Calculated properties

Within SevenNet-l3i5 (machine-learned potential), CoAgSn$_8$ in C222 (remark: without LO-TO splitting) is found to have a top zone-centre optical mode of 150 cm^-1. Within DFT-PBEsol, WMo in Cmmm (uniaxially strained by +1.5% along [001], zero transverse strain) (remark: without LO-TO splitting) is found to have a top zone-centre optical mode of 239 cm^-1. Within PET-OMat-S (machine-learned potential), HfNi$_3$Si$_3$Ge in Pm (remark: without LO-TO splitting) is found to have a top zone-centre optical mode of 436 cm^-1. A nanosheet of NiI$_2$ was studied in DFT-PBEsol (remark: not the ground state; without LO-TO splitting), where its top zone-centre optical mode equals 174 cm^-1.